First-principles data

compound & method & remark & result \\
\hline
single W adatom on Mo(1 ML, pseudomorphic)/Ru(0001) & RPBE & not checked against measurements; the added element's arrangement is assumed & hopping diffusion barrier in the easiest direction 0.296 eV \\
lone Na ad-atom on Cu(100) & DFT-PBEsol & the same calculation in r2SCAN+rVV10 missed its lab check on barriers & hopping diffusion barrier in the easiest direction 0.083 eV \\
single Mo adatom on the W(110) surface whose outermost layer is one-quarter Mg & r2SCAN+rVV10 & not checked against measurements; the added element's arrangement is assumed & hopping diffusion barrier in the easiest direction 2.136 eV; barrier for exchange with a surface atom 2.314 eV \\